Computed values

At the r²SCAN level, an H atom (neighbours Zn at 1.64 Å (which has 3 O), Ga at 1.68 Å (4 O); nearest O at 2.38 and 2.57 Å) at interstitial H (charge -1; as H on metal; nearest metals Zn at 1.7 Å, Ga at 1.7 Å, Ga at 3.1 Å, In at 3.4 Å and In at 3.4 Å) in amorphous InGaZnO4 (remark: such values missed their lab check, which had only other elements; a learned potential made the glass; usually not the lowest form at this charge; includes a lasting rearrangement of the glass) shows a nuclear quadrupole coupling constant C_Q of ²H of 0.078 MHz and an electric field gradient asymmetry parameter of 0.31.